Simulation summary

| compound | symmetry | case | method | result |
|---|---|---|---|---|
| BeCdSi₂As₄ | I-4, No. 82 | - | a fit to the RPA's screening (on r2SCAN's bands) | inverse range of the screening 1.22 Å⁻¹ |
| Mn2Fe3Al4 | P-3m1 | (10-12) surface | r²SCAN | work function 4.29 eV |
| CaHoV₂O₆ | Pc, No. 7 | - | r2SCAN+U | lowest optical vibration 92 cm⁻¹ |
| Fe₅B₂ | C2/c, No. 15 | - | vdW-DF-cx | formation energy -0.25 eV/atom |